Relaxed structures from a DFT study of Ga on Hf's site near the interface of amorphous HfO2 on amorphous InGa3Zn2O8

They can include metastable forms and reference structures, such as a clean host or a free molecule. Learned potentials proposed many of the starting structures, and made any amorphous part.

A periodic cell (Ga31Hf39In10O160Zn20, charge +1), relaxed in r2SCAN:
260
Lattice="11 0 0 0 11 0 0 0 25.96" pbc="T T T"
Ga 0.848 4.868 0.205
O 4.288 0.052 0.253
O 5.833 8.807 0.32
O 0.662 1.323 0.419
Ga 1.67 9.273 0.44
O 0.573 7.825 0.627
O 4.451 5.716 0.7
Zn 4.733 1.858 0.838
O 10.131 5.71 0.824
O 3.292 8.416 0.833
In 9.841 2.49 1.224
O 7.827 9.712 1.452
O 1.739 5.467 1.729
Ga 4.573 9.719 1.686
Zn 7.283 0.69 1.789
O 7.169 5.925 1.804
Zn 6.969 7.918 1.834
In 9.852 9.75 1.921
O 0.96 10.256 1.886
O 6.166 2.589 2.037
Zn 5.686 4.567 2.04
Ga 1.46 1.217 2.123
O 3.179 1.999 2.112
Ga 0.33 6.816 2.277
O 9.233 0.849 2.383
O 0.593 2.937 2.446
In 3.362 6.748 2.434
O 8.773 3.678 2.545
O 9.484 7.65 2.473
Ga 8.899 5.539 2.6
Zn 2.663 3.806 2.668
O 5.119 7.978 2.84
O 5.794 10.965 2.86
O 1.621 7.838 3.128
O 3.375 10.183 3.1
O 4.232 4.89 3.342
O 10.613 5.619 3.539
Zn 4.107 0.941 3.586
Zn 7.419 2.791 3.574
Ga 1.65 9.643 3.651
O 1.191 0.658 4.007
Ga 0.271 3.995 3.956
O 10.139 9.715 4.097
O 8.197 6.026 4.337
Ga 6.731 10.56 4.401
In 10.061 0.798 4.494
In 9.048 7.937 4.545
O 1.994 4.114 4.598
O 7.056 8.784 4.577
Ga 5.381 7.792 4.66
O 7.971 0.941 4.872
O 3.39 6.841 4.864
O 10.274 2.897 5.044
O 6.553 3.523 5.073
O 3.739 1.804 5.212
Ga 3.523 5.008 5.155
Ga 7.191 5.139 5.544
O 1.685 9.325 5.521
O 5.829 6.354 5.687
O 5.881 0.123 5.929
In 1.922 1.206 5.98
Ga 2.731 7.974 6.128
Zn 5.041 2.815 6.15
O 4.553 8.631 6.31
O 10.844 0.324 6.537
O 9.78 7.864 6.478
Zn 0.028 9.331 6.582
Ga 7.436 1.025 6.72
Ga 10.46 3.335 6.821
O 4.088 4.446 6.837
Ga 4.729 10.319 7.086
O 1.102 2.629 7.29
O 7.926 5.147 7.263
O 10.536 5.092 7.288
Zn 5.656 7.19 7.382
O 3.036 10.984 7.387
O 6.315 2.246 7.541
O 9.098 2.262 7.565
Ga 9.133 6.559 7.606
O 2.011 7.403 7.71
O 8.329 10.695 7.733
Ga 9.937 0.568 8.197
O 7.4 7.607 8.2
Zn 0.925 5.834 8.28
O 0.38 9.808 8.63
O 5.783 10.363 8.58
In 7.694 3.546 8.651
Ga 4.226 4.619 8.766
Ga 7.448 9.38 8.824
O 4.548 6.607 8.861
Ga 2.191 10.307 8.885
Zn 1.777 2.621 9.012
Zn 5.466 1.477 9.158
O 3.782 2.829 9.152
O 10.206 6.859 9.2
Ga 2.85 7.352 9.439
O 3.462 9.137 9.545
O 6.027 4.578 9.588
O 2.368 5.439 9.603
O 1.953 0.74 9.969
O 9.902 0.973 10.029
Ga 10.719 8.659 9.976
O 7.166 2.017 10.08
O 8.948 9.3 10.103
In 6.333 6.611 10.165
O 8.869 4.127 10.435
O 6.428 8.806 10.464
O 1.331 7.827 10.59
Ga 9.557 5.841 10.668
Ga 4.859 9.846 10.653
O 4.842 0.665 10.772
O 1.14 3.116 10.752
Ga 8.306 0.914 11.009
Zn 0.48 0.428 11.128
In 3.322 1.969 11.196
O 8.152 6.834 11.172
Ga 1.852 4.773 11.412
Zn 7.204 3.463 11.522
O 3.555 3.998 11.7
O 10.973 5.298 11.694
Ga 7.957 8.789 11.662
O 5.087 6.657 11.85
O 0.087 9.597 11.867
In 10.26 3.139 12.018
O 7.713 10.663 12.216
O 4.487 9.324 12.365
O 8.338 2.097 12.5
Ga 4.745 5.044 12.528
Ga 1.14 8.041 12.484
O 10.98 1.29 12.808
O 2.118 6.324 12.821
O 2.828 0.942 12.938
O 6.273 4.137 12.992
Zn 5.688 8.037 13.166
O 1.294 3.719 13.317
O 10.595 7.39 13.401
O 7.584 8.232 13.351
Zn 10.392 10.421 13.469
Zn 3.472 10.22 13.612
O 9.714 4.186 13.853
Hf 0.257 5.507 13.867
Hf 7.43 0.81 14.083
Hf 1.552 1.934 14.092
O 2.104 8.62 14.069
O 4.325 5.237 14.387
Zn 8.932 7.464 14.478
O 5.733 2.042 14.719
Hf 3.187 6.919 14.699
O 8.954 10.703 14.74
Hf 5.787 4.03 15.043
O 4.926 7.941 14.962
O 0.58 10.866 15.059
O 6.135 10.623 15.26
O 8.452 2.156 15.358
O 1.682 5.648 15.358
O 3.013 2.409 15.51
O 3.352 10.551 15.521
O 10.102 5.954 15.638
O 0.357 2.285 15.728
O 7.366 5.066 15.659
Hf 9.182 4.085 15.858
Hf 9.955 0.899 16.105
Hf 4.606 0.998 16.103
O 7.965 7.95 16.08
Hf 1.606 9.491 16.131
Hf 6.161 8.868 16.4
O 2.706 7.66 16.61
O 0.025 8.15 16.653
Hf 0.721 6.245 17.044
Hf 1.828 3.016 17.149
O 5.437 3.981 17.068
O 10.969 4.131 17.116
O 10.148 10.431 17.488
O 5.945 1.204 17.614
O 5.497 7.175 17.556
Hf 9.152 8.573 17.619
O 8.468 4.314 17.819
Hf 6.815 5.589 17.805
O 3.513 1.906 17.903
O 9.528 1.87 17.9
O 4.962 9.691 17.944
O 7.511 9.746 17.855
O 2.196 10.097 17.891
O 2.202 4.855 18.003
Hf 3.69 8.085 18.447
O 1.064 1.794 18.546
O 8.238 6.922 18.598
Hf 5.279 2.815 18.818
O 10.777 5.804 18.869
Hf 10.074 3.682 18.952
O 1.664 7.555 19.01
Hf 6.401 10.919 19.212
Hf 10.05 0.433 19.264
Hf 2.693 0.514 19.309
O 6.193 4.703 19.508
O 10.136 8.518 19.462
O 3.842 6.412 19.653
O 6.935 2.086 19.797
Hf 1.768 5.648 19.897
O 4.645 0.906 20.002
O 3.256 9.445 20.124
O 8.346 10.791 20.144
Hf 9.467 6.675 20.225
O 0.784 10.836 20.163
O 0.76 3.904 20.297
O 9.862 2.11 20.46
O 4.235 3.419 20.483
O 8.986 4.674 20.505
Hf 0.972 8.829 20.528
O 6.135 9.709 20.922
O 2.401 1.591 21.154
Hf 7.541 3.374 21.203
Hf 4.672 5.309 21.209
O 0.336 6.804 21.26
O 8.136 7.625 21.439
Hf 0.588 2.28 21.514
O 2.621 5.596 21.729
Hf 8.088 9.61 21.812
Hf 4.355 9.116 21.915
O 10.27 9.528 21.861
O 6.612 4.976 22.048
O 5.175 7.194 22.027
Hf 4.194 2.012 22.109
O 2.237 8.471 22.147
O 6.251 2.196 22.543
O 4.332 -0.001 22.69
O 8.653 3.001 22.883
O 4.212 4.003 22.949
Hf 7.035 6.754 22.985
O 0.526 3.474 23.096
Hf 1.585 6.774 23.055
O 0.337 0.961 23.202
O 6.88 8.746 23.48
O 8.967 6.143 23.596
O 8.624 10.509 23.567
Hf 10.692 10.119 23.734
Hf 9.762 4.333 23.915
O 0.215 8.14 23.862
O 3.107 1.68 24.022
O 4.065 8.962 24.032
Hf 7.115 2.497 24.372
O 3.084 6.365 24.378
O 0.384 5.729 24.503
Ga 3.54 10.793 24.459
O 5.843 6.109 24.563
Hf 1.256 2.12 24.67
Hf 4.049 4.529 24.862
O 1.701 10.274 24.856
O 8.047 4.095 25.119
O 5.406 3.061 25.335
Hf 10.089 7.268 25.31
Hf 4.517 7.551 25.317
Hf 7.68 9.517 25.262
O 8.534 1.411 25.492
O 10.656 3.427 25.515
O 2.292 3.794 25.503
O 7.186 0.74 25.649
O 8.09 7.534 25.594
O 9.775 9.483 25.573
Zn 7.305 5.687 25.865

A periodic cell (Ga31Hf39In10O160Zn20, net moment 1 μB), relaxed in r2SCAN:
260
Lattice="11 0 0 0 11 0 0 0 25.96" pbc="T T T"
Ga 0.855 4.885 0.195
O 4.078 0.021 0.308
O 5.802 8.787 0.348
O 0.689 1.305 0.405
Ga 1.667 9.277 0.435
O 0.524 7.857 0.612
O 4.436 5.713 0.727
Zn 4.72 1.813 0.806
O 10.078 5.739 0.801
O 3.259 8.387 0.859
In 9.839 2.454 1.217
O 7.844 9.714 1.379
Zn 7.31 0.727 1.513
O 1.712 5.483 1.726
Ga 4.557 9.713 1.688
O 7.166 5.949 1.776
Zn 6.957 7.94 1.819
In 9.859 9.768 1.907
O 0.983 10.26 1.893
O 6.111 2.624 2.034
Zn 5.65 4.574 2.019
Ga 1.467 1.211 2.117
O 3.177 2.001 2.115
Ga 0.307 6.843 2.251
O 9.305 0.818 2.447
O 0.595 2.932 2.436
O 9.465 7.682 2.449
O 8.784 3.671 2.547
In 3.342 6.748 2.466
Ga 8.889 5.533 2.561
O 5.837 0.003 2.748
Zn 2.645 3.802 2.658
O 5.11 7.964 2.853
O 1.599 7.843 3.137
O 3.413 10.164 3.157
O 4.204 4.883 3.353
Zn 7.397 2.771 3.525
O 10.599 5.634 3.513
Zn 4.136 0.956 3.558
Ga 1.656 9.648 3.665
Ga 0.242 4 3.929
O 1.215 0.66 4.016
O 10.194 9.693 4.125
O 8.192 6.038 4.306
Ga 6.751 10.594 4.295
In 10.076 0.797 4.489
In 9.059 7.937 4.526
O 7.075 8.815 4.52
O 1.961 4.091 4.604
Ga 5.413 7.817 4.658
O 7.977 0.943 4.862
O 3.361 6.815 4.88
O 10.277 2.903 5.045
O 6.573 3.528 5.052
O 3.768 1.82 5.194
Ga 3.487 4.986 5.155
Ga 7.203 5.146 5.519
O 1.696 9.325 5.54
O 5.853 6.376 5.681
O 5.877 0.094 5.857
In 1.944 1.244 5.961
Zn 5.069 2.835 6.124
Ga 2.727 7.961 6.131
O 4.554 8.62 6.303
O 10.854 0.344 6.544
O 9.763 7.873 6.477
Zn 0.012 9.351 6.546
Ga 7.404 0.977 6.683
Ga 10.48 3.347 6.813
O 4.097 4.447 6.835
Ga 4.729 10.323 7.041
O 7.93 5.149 7.248
O 1.131 2.658 7.284
O 10.545 5.106 7.282
O 3.048 0.006 7.378
Zn 5.648 7.184 7.38
O 6.325 2.225 7.52
O 9.133 2.288 7.587
Ga 9.137 6.557 7.599
O 2.017 7.397 7.722
O 8.332 10.7 7.725
Ga 9.931 0.592 8.189
O 7.391 7.603 8.211
Zn 0.929 5.835 8.288
O 5.788 10.37 8.534
In 7.702 3.538 8.633
O 0.389 9.802 8.624
Ga 4.234 4.616 8.762
Ga 7.444 9.384 8.816
O 4.547 6.604 8.866
Ga 2.195 10.312 8.864
Zn 1.779 2.619 9.015
Zn 5.469 1.462 9.141
O 3.789 2.829 9.159
O 10.204 6.859 9.202
Ga 2.849 7.353 9.447
O 3.46 9.141 9.546
O 6.039 4.578 9.574
O 2.367 5.439 9.615
O 1.956 0.739 9.965
O 9.9 0.965 10.031
Ga 10.72 8.661 9.967
O 7.164 2.015 10.072
O 8.947 9.299 10.101
In 6.34 6.614 10.156
O 8.867 4.131 10.435
O 6.423 8.822 10.461
O 1.328 7.828 10.6
Ga 9.556 5.843 10.672
Ga 4.845 9.841 10.666
O 4.841 0.658 10.761
O 1.141 3.115 10.755
Ga 8.305 0.918 11.01
Zn 0.481 0.426 11.124
In 3.326 1.969 11.197
O 8.151 6.84 11.176
Ga 1.851 4.771 11.422
Zn 7.2 3.469 11.508
O 3.556 4 11.707
O 10.971 5.299 11.702
Ga 7.956 8.796 11.663
O 5.097 6.658 11.846
O 0.085 9.599 11.878
In 10.257 3.144 12.029
O 7.714 10.668 12.22
O 4.481 9.323 12.377
O 8.335 2.104 12.499
Ga 4.747 5.048 12.534
Ga 1.133 8.043 12.494
O 10.982 1.293 12.806
O 2.116 6.328 12.832
O 2.828 0.948 12.941
O 6.272 4.132 12.986
Zn 5.69 8.034 13.172
O 1.297 3.72 13.323
O 10.592 7.388 13.415
O 7.587 8.236 13.356
Zn 10.396 10.434 13.477
Zn 3.473 10.226 13.628
O 9.718 4.188 13.864
Hf 0.261 5.507 13.884
Hf 7.43 0.82 14.093
Hf 1.549 1.933 14.105
O 2.1 8.625 14.078
O 4.337 5.247 14.392
Zn 8.928 7.461 14.494
O 5.728 2.049 14.735
Hf 3.187 6.926 14.713
O 8.958 10.712 14.746
O 4.929 7.947 14.965
Hf 5.803 4.04 15.051
O 0.591 10.888 15.071
O 6.14 10.633 15.263
O 8.446 2.158 15.368
O 1.686 5.65 15.374
O 2.996 2.398 15.53
O 3.353 10.559 15.531
O 7.386 5.069 15.648
O 0.329 2.318 15.721
O 10.115 5.946 15.656
Hf 9.199 4.08 15.881
Hf 9.956 0.907 16.118
Hf 4.613 1.002 16.132
O 7.969 7.934 16.103
Hf 1.606 9.496 16.147
Hf 6.167 8.88 16.408
O 2.708 7.671 16.615
O 0.026 8.151 16.666
O 5.447 4.003 17.066
Hf 0.728 6.246 17.073
Hf 1.826 3.017 17.17
O 10.977 4.134 17.155
O 10.162 10.432 17.493
O 5.975 1.242 17.622
O 5.496 7.208 17.565
Hf 9.158 8.572 17.648
O 8.464 4.333 17.826
Hf 6.819 5.623 17.812
O 3.533 1.924 17.921
O 9.534 1.88 17.909
O 4.964 9.737 17.92
O 7.518 9.753 17.851
O 2.218 10.082 17.903
O 2.215 4.863 18.016
O 1.078 1.75 18.523
Hf 3.689 8.116 18.463
O 8.234 6.934 18.637
Hf 5.302 2.852 18.839
O 10.766 5.815 18.89
Hf 10.054 3.696 18.986
O 1.664 7.559 19.012
Hf 6.421 10.948 19.209
Hf 10.086 0.442 19.269
Hf 2.724 0.511 19.326
O 6.151 4.778 19.496
O 10.136 8.515 19.481
O 3.846 6.456 19.681
O 6.954 2.145 19.831
Hf 1.782 5.657 19.917
O 4.676 0.924 20.004
O 3.285 9.455 20.131
O 8.36 10.819 20.125
O 0.815 10.831 20.169
O 0.778 3.9 20.283
Hf 9.458 6.67 20.276
O 9.899 2.106 20.471
O 4.267 3.431 20.506
O 8.984 4.663 20.539
Hf 0.976 8.827 20.547
O 6.142 9.721 20.885
O 2.425 1.604 21.145
Hf 4.716 5.336 21.226
Hf 7.55 3.356 21.319
O 0.347 6.801 21.264
Hf 0.615 2.286 21.53
O 8.154 7.653 21.486
O 2.635 5.596 21.74
Hf 8.085 9.646 21.804
Hf 4.389 9.104 21.935
O 10.28 9.552 21.855
Hf 4.223 2.016 22.128
O 6.657 5.012 22.075
O 5.208 7.196 22.064
O 2.255 8.458 22.145
O 6.257 2.171 22.589
O 4.31 10.988 22.684
O 8.683 2.893 22.941
O 4.231 4.008 22.95
O 0.539 3.485 23.103
Hf 1.587 6.764 23.068
Hf 7.082 6.809 23.093
O 0.365 0.97 23.207
O 6.832 8.846 23.406
O 9.023 6.085 23.511
O 8.636 10.592 23.541
Hf 10.7 10.127 23.734
O 0.194 8.131 23.833
Hf 9.75 4.289 23.942
O 3.122 1.68 24.027
O 4.065 8.951 24.051
O 3.067 6.358 24.397
Hf 7.132 2.346 24.486
O 0.38 5.739 24.515
Ga 3.52 10.777 24.451
O 5.797 6.084 24.572
Hf 1.278 2.14 24.681
O 1.676 10.235 24.824
Hf 4.083 4.522 24.86
O 8.04 4.061 25.116
Hf 7.626 9.627 25.201
Hf 10.045 7.276 25.265
Hf 4.487 7.537 25.349
O 7.999 7.512 25.318
O 6.55 0.463 25.374
O 5.417 3.06 25.351
O 10.695 3.443 25.545
O 2.315 3.803 25.511
O 9.736 9.473 25.527
O 8.412 1.464 25.861
Zn 7.289 5.642 25.857

A periodic cell (Ga31Hf39In10O160Zn20, charge -1), relaxed in r2SCAN:
260
Lattice="11 0 0 0 11 0 0 0 25.96" pbc="T T T"
O 6.18 8.455 0.088
Ga 0.861 4.861 0.167
O 0.684 1.364 0.415
Ga 1.778 9.395 0.509
O 4.102 10.959 0.473
O 4.485 5.734 0.744
Zn 4.719 1.799 0.815
O 0.485 8.093 0.843
O 10.243 5.842 0.944
O 3.37 8.433 0.908
In 9.822 2.495 1.159
O 7.739 10.006 1.284
Zn 7.296 0.899 1.584
O 1.807 5.516 1.669
O 7.159 5.851 1.711
Zn 7.057 7.985 1.794
In 9.801 9.836 1.81
O 1.043 10.371 1.939
Zn 5.672 4.538 2.005
Ga 4.456 9.779 1.956
Ga 1.443 1.283 2.144
O 3.183 2.029 2.147
O 6.169 2.589 2.106
Ga 0.502 6.789 2.261
O 8.992 7.793 2.335
O 0.621 3.044 2.418
O 9.392 0.871 2.486
Ga 8.88 5.637 2.527
In 3.46 6.757 2.456
O 8.917 3.753 2.606
Zn 2.627 3.836 2.687
O 5.2 8.074 2.843
O 5.752 0.035 2.863
O 1.708 7.843 3.178
O 4.232 4.883 3.372
O 3.351 10.179 3.403
Zn 4.091 1.021 3.643
Zn 7.499 2.876 3.557
O 10.588 5.826 3.564
Ga 1.527 9.657 3.716
Ga 0.152 4.095 3.897
O 10.319 9.633 3.992
O 1.19 0.751 4.072
O 8.178 6.065 4.299
Ga 6.725 10.647 4.362
In 10.089 0.798 4.497
In 9.057 7.965 4.485
O 1.891 4.262 4.582
Ga 5.44 7.872 4.685
O 7.086 8.889 4.652
O 8.008 0.943 4.905
O 3.467 6.877 4.881
O 10.258 2.962 5.042
O 6.617 3.547 5.089
O 3.708 1.963 5.229
Ga 3.469 5.029 5.155
Ga 7.216 5.184 5.538
O 1.643 9.327 5.591
O 5.894 6.432 5.708
O 5.847 0.212 5.901
In 1.925 1.265 5.997
Zn 5.077 2.891 6.145
Ga 2.75 8.004 6.117
O 4.566 8.675 6.331
O 9.731 7.908 6.46
O 10.819 0.333 6.557
Ga 7.419 1.052 6.714
Zn 0.016 9.329 6.657
Ga 10.46 3.396 6.805
O 4.088 4.509 6.839
Ga 4.736 10.371 7.071
O 1.082 2.662 7.312
O 10.54 5.148 7.287
O 7.938 5.181 7.268
O 3.042 0.033 7.392
Zn 5.648 7.227 7.401
O 6.317 2.284 7.551
O 9.108 2.323 7.577
Ga 9.123 6.606 7.61
O 2.04 7.415 7.71
O 8.31 10.747 7.762
Ga 9.913 0.641 8.193
O 7.397 7.636 8.228
Zn 0.934 5.869 8.278
O 5.782 10.398 8.569
In 7.692 3.581 8.657
O 0.406 9.802 8.653
Ga 4.215 4.648 8.768
Ga 7.441 9.413 8.84
O 4.548 6.643 8.882
Ga 2.203 10.334 8.885
Zn 1.775 2.646 9.025
Zn 5.466 1.501 9.161
O 3.778 2.852 9.155
O 10.203 6.891 9.209
Ga 2.852 7.379 9.446
O 6.018 4.607 9.574
O 2.372 5.453 9.601
O 3.463 9.168 9.572
O 1.951 0.764 9.973
O 9.907 0.99 10.034
Ga 10.722 8.682 10.004
O 7.171 2.032 10.08
O 8.944 9.323 10.119
In 6.332 6.632 10.174
O 8.864 4.149 10.439
O 6.422 8.833 10.474
O 1.341 7.827 10.603
Ga 9.559 5.859 10.675
Ga 4.855 9.869 10.688
O 4.838 0.689 10.774
O 1.14 3.136 10.766
Ga 8.305 0.919 11.011
Zn 0.486 0.435 11.137
In 3.318 1.99 11.211
O 8.152 6.852 11.178
Ga 1.85 4.801 11.42
Zn 7.218 3.463 11.54
O 3.549 4.021 11.697
O 10.975 5.314 11.696
Ga 7.954 8.798 11.681
O 5.097 6.676 11.865
O 0.085 9.595 11.858
In 10.271 3.137 12.03
O 7.689 10.671 12.212
O 4.515 9.357 12.403
O 8.35 2.094 12.497
Ga 4.743 5.06 12.536
Ga 1.14 8.033 12.499
O 10.986 1.281 12.818
O 2.112 6.316 12.825
O 2.821 0.936 12.936
O 6.242 4.112 12.98
Zn 5.7 8.046 13.201
O 1.288 3.713 13.342
O 10.592 7.401 13.416
O 7.604 8.234 13.377
Zn 10.387 10.403 13.475
Zn 3.461 10.215 13.652
O 9.711 4.185 13.826
Hf 0.25 5.513 13.885
Hf 7.413 0.795 14.095
Hf 1.561 1.93 14.113
O 2.11 8.614 14.065
O 4.307 5.242 14.382
Zn 8.926 7.453 14.547
O 5.724 2.018 14.719
Hf 3.18 6.925 14.726
O 8.932 10.672 14.731
O 4.926 7.936 14.976
Hf 5.746 4.011 15.061
O 0.552 10.806 15.059
O 8.459 2.125 15.342
O 6.133 10.607 15.275
O 1.661 5.671 15.377
O 3.022 2.423 15.514
O 3.31 10.564 15.545
O 7.339 5.048 15.602
O 10.074 5.941 15.627
O 0.378 2.214 15.755
Hf 9.145 4.071 15.834
Hf 9.944 0.847 16.113
Hf 4.606 0.981 16.134
O 7.954 7.876 16.165
Hf 1.569 9.459 16.179
Hf 6.164 8.854 16.445
O 2.709 7.677 16.616
O 10.997 8.104 16.711
O 5.404 3.939 17.043
O 10.958 4.118 17.084
Hf 0.684 6.202 17.101
Hf 1.824 2.986 17.169
O 10.13 10.377 17.498
O 5.955 1.207 17.621
O 5.478 7.182 17.569
O 8.439 4.272 17.744
Hf 6.845 5.62 17.825
Hf 9.135 8.486 17.757
O 9.521 1.834 17.882
O 3.504 1.876 17.91
O 4.94 9.713 17.926
O 7.496 9.691 17.906
O 2.162 10.087 17.914
O 2.184 4.828 18.019
Hf 3.68 8.083 18.471
O 1.051 1.763 18.556
O 8.228 6.846 18.706
Hf 5.274 2.833 18.834
Hf 10.052 3.65 18.933
O 10.738 5.773 18.92
O 1.653 7.52 19.003
Hf 6.411 10.939 19.231
Hf 10.082 0.417 19.257
Hf 2.701 0.49 19.347
O 6.086 4.757 19.44
O 10.129 8.437 19.552
O 3.83 6.432 19.679
O 6.928 2.096 19.807
Hf 1.774 5.627 19.936
O 4.645 0.911 20.005
O 3.269 9.427 20.123
O 8.366 10.806 20.12
O 0.788 10.798 20.189
O 0.742 3.892 20.309
O 8.875 4.533 20.329
O 9.886 2.076 20.448
O 4.223 3.417 20.487
Hf 9.451 6.514 20.483
Hf 0.955 8.784 20.546
O 6.125 9.763 20.929
O 2.396 1.597 21.149
Hf 4.717 5.314 21.213
Hf 7.571 3.271 21.307
O 0.397 6.778 21.279
O 8.044 7.697 21.345
Hf 0.586 2.266 21.529
O 2.645 5.581 21.758
Hf 8.091 9.642 21.811
Hf 4.375 9.082 21.938
O 10.294 9.47 21.916
O 6.622 4.928 22.005
O 5.239 7.184 22.048
Hf 4.217 1.987 22.115
O 2.269 8.435 22.158
O 6.236 2.155 22.536
O 9.119 5.777 22.575
O 4.218 10.972 22.643
O 8.732 2.781 22.898
O 4.219 3.967 22.945
Hf 7.191 6.713 22.989
O 0.554 3.477 23.101
Hf 1.613 6.76 23.09
O 0.404 0.959 23.22
O 6.999 8.776 23.413
O 8.684 10.698 23.49
Hf 10.699 10.143 23.749
Hf 9.72 4.316 23.806
O 0.292 8.174 23.947
O 3.189 1.675 24.116
O 4.156 8.973 24.079
O 3.062 6.357 24.427
Hf 7.135 2.252 24.453
O 0.276 5.793 24.512
O 5.76 6.018 24.483
Ga 3.647 10.795 24.508
Hf 1.305 2.151 24.68
Hf 4.135 4.511 24.83
O 8.327 6.934 24.815
O 6.297 0.412 24.869
O 8.035 4.107 24.921
O 1.753 10.286 24.876
Hf 7.485 9.886 25.118
Hf 4.572 7.518 25.345
O 5.458 3.071 25.422
Hf 10.162 7.375 25.402
O 10.688 3.502 25.508
O 2.328 3.831 25.485
O 9.646 9.468 25.514
Zn 7.221 5.586 25.798
O 8.34 1.55 25.951
